First-principles data

Formula; Space group; System; Method; Remark; Result
amorphous SiO2 with 4.1 Si-CH3 groups/nm²; -; "C atom (in C7H6O; bonded to 3 C) of reacted benzaldehyde (turned into C8H9O (with CH3 from the slab, on Si)), θ = 0.69 nm⁻²"; HSE06 ΔSCF on r2SCAN+rVV10 geometries; "not checked against measurements; one small patch, and a learned potential made the glass; other products may be lower"; core-level C 1s binding-energy shift (relative to C bonded to 3 C in gaseous benzaldehyde) -1.59 eV
H-terminated Si0.5Ge0.5(100)-(2×1) (one H per dimer atom); -; "C atom (in C7H7O; bonded to H and 2 C; one of 5 alike) of reacted benzaldehyde (turned into C7H7O (with H from the slab, on Si)), θ = 0.82 nm⁻²"; PBEsol ΔSCF on r2SCAN+rVV10 geometries; "its lab check passed, but had no case like this; one random arrangement of the alloy; other products may be lower"; carbon 1s ionisation energy referred to the adsorbate-free surface's vacuum level after calibration against a single measured line 289.25 eV
single Zr atom on freestanding 1H-phase NbS2 monolayer with two S vacancies on opposite faces at nearest sites; -; adatom at its binding site; rev-vdW-DF2; the same calculation in r2SCAN+rVV10 missed its lab check; perpendicular distance from the mid-plane of the sheet 2.20 angstrom
gas-phase reaction GaH2(NHMe) → GaH3 + HN=CH2; -; -; r2SCAN-D4//PBE0-D3(BJ); "not checked against measurements; the saddle lies below the separated products"; enthalpy of activation at 298 K (one step) 144.7 kJ/mol
initially bare anatase TiO2(101), after adsorbing 2.6 HF per nm²; -; removal of one surface atom as H2O(g), 1.16 nm² cell; RPBE//r2SCAN+rVV10; "not checked against measurements; an upper bound"; removal energy at the easiest site found, with any ligands taken from the surface 0.49 eV
gaseous W(O)Me2; -; name: dimethyloxotungsten; ωB97M-V//ωB97X-D3(BJ); a ground state's spin is unsure; lowest-energy spin multiplicity 3
amorphous In2O3; -; "O atom (bonded to 3 In; 3.37 Å from the defect) at an O vacancy holding two H (charge +2; as one H on metal and a hydroxyl; the missing O was bonded to 4 In; nearest metals In at 2.0 Å, In at 2.3 Å, In at 2.4 Å, In at 3.0 Å and In at 3.7 Å)"; DFT (r2SCAN); "not checked against measurements; a learned potential made the glass; without the cell's charged background, about 0.2 eV higher per unit of positive charge; with the core hole its sign may differ"; "O 1s binding energy shift in the initial-state approximation, relative to the O mean in the pristine film -0.01 eV; defect-induced initial-state shift in the O 1s binding energy of the same atom 0.00 eV"
an adlayer of chd on Rh(111); -; 1.01 nm² cell, chd: 1,3-cyclohexadiene; optB88-vdW//rev-vdW-DF2; "not checked against measurements; at best metastable in rev-vdW-DF2; a forced packing, past saturation"; mean adsorption energy per adsorbate at 5.0 per nm² (negative values mean binding) -0.13 eV
cation-anion co-doped m-ZrO2 (P21/c), Y on 6.25% of cation sites, F on 3.12% of anion sites; -; fully relaxed, single Zr30Y2O62F2 SQS; HSE06 on r2SCAN+rVV10 geometries; not checked against measurements; relative energy with respect to the ferroelectric Pca2_1 phase -55.9 meV per formula unit
surface reaction CCHCHCC_ads → CHCC_ads + CHC_ads over Ru(10-15); -; -; harmonic transition-state theory on RPBE//rev-vdW-DF2; -; "log₁₀ of the forward rate constant kf (s⁻¹) at 200 °C 2.8; log₁₀ of the forward rate constant kf (s⁻¹) at 300 °C 4.6; log₁₀ of the forward rate constant kf (s⁻¹) at 400 °C 5.9; log10 of the backward rate constant in site⁻¹ s⁻¹ at 300 °C and unit coverages 2.3"
tantalum hemicarbide; P-3m1; interstitial hydrogen (H_i) diffusion, highest-energy transition state of (001) in-plane migration, H neighboring 3 Ta; DFT (r2SCAN); -; "Bader charge on H -0.69 e; QTAIM atomic basin volume of H 4.7 Å³"
hydroxylated β-Ga2O3(010) (starting terminal/bridging OH = 5.8/5.8 nm⁻²) with Br substituting for OH at a coverage of 11.6 Br nm⁻²; -; 1.37 nm² slab cell; r2SCAN+rVV10; a rebuilt layer, which a real surface needn't reach; "avg. Bader partial charge prior to modification, surface Ga binding 1 added Br 1.98 e; avg. Bader partial charge, surface Ga carrying 1 added Br, after modification 1.89 e; mean d(Ga–O) of intact back bonds, pre-modification, surface Ga receiving 1 added Br 1.896 angstrom; mean interatomic distance along intact Ga–O back bonds in the modified surface, for surface Ga binding 1 added Br 1.884 angstrom"
dissociation of cyclo[CH2CH2CH2CH2CH]* into cyclo[CH2CH2CH2CHCH]* and H* on the Si-terminated IrSi(011) surface (axes b < a < c); -; -; rev-vdW-DF2; this method missed its lab check; reaction barrier measured from the adsorbed reactant 0.97 eV
oxygen vacancy near the a-SiO2/a-InGaZnO4 interface (model 2); -; layer: amorphous SiO2, distance from interface 1: 2.9 Å, bonded atoms: 2 Si, Fermi level: VBM of a-InGaZnO4, reference: O2 molecules; DFT (r2SCAN); "one site in one model; includes a wider rearrangement of the stack; not converged with the cell's size; not checked against measurements"; formation energy of the +2 charge state 0.74 eV
CH2C* dissociation to CHC* + H* on the NiAl(110) surface exposing both Al and Ni; -; -; r2SCAN+rVV10//rev-vdW-DF2; not checked against measurements; ΔE_rxn (species adsorbed separately) 0.01 eV
bare (111) surface of Cu2O; -; ordered monolayer of the carboxylic acid C12H24O3 (R-COOH → RCOO* + H*, R = 11-hydroxyundecyl, H* on a surface anion), coverage 3.23 molecules nm⁻², 1 per surface cell; r2SCAN+rVV10 on rev-vdW-DF2 geometries; "this kind of calculation missed its lab check; such changes were mostly too negative; a non-stoichiometric surface may be more stable; protons moved, so the layer isn't quite the equation's product; includes a rearrangement of the surface"; ΔΦ (vacuum level shift, no band bending) -1.18 eV